{"formula": "MgCd2S2Se", "sg": "Imm2", "case": "(100) surface, 6.2 Å film", "xc": "r2SCAN", "ionization energy [eV]": 6.17}
{"formula": "LiCaGaF6", "sg": "P312", "case": "(11-20) surface, 7.6 Å film", "xc": "PBEsol+D3(BJ)", "ionization energy [eV]": 8.49}
{"formula": "(110)-oriented Cs5HBr4 surface", "sg": "I4/mmm, no. 139", "case": "10.7 Å thick layer", "xc": "HSE06", "ionization energy [eV]": 4.28}
{"formula": "(010)-oriented La2ZnRhO6 surface", "sg": "P2_1/c, no. 14", "case": "8.5 Å thick layer", "xc": "r2SCAN", "ionization energy [eV]": 5.19}
{"formula": "HgGeS", "case": "thin film exposing the (11-20) face, ca. 9 Å thick, outermost germanium exchanged for tin", "xc": "HSE06", "ionization energy [eV]": 4.74}
{"formula": "(010)-oriented SrCF surface", "sg": "C2/m, no. 12", "case": "4.1 Å thick layer", "xc": "HSEsol", "ionization energy [eV]": 5.78}
{"formula": "(11-20)-oriented GaAl3P3As surface", "sg": "P3m1, no. 156", "case": "5.8 Å thick layer", "xc": "HSE06", "ionization energy [eV]": 6.13}
{"formula": "(101)-oriented Zn2SiO4 surface", "sg": "I-42m, no. 121", "case": "12.1 Å thick layer", "xc": "PBEsol", "ionization energy [eV]": 7.21}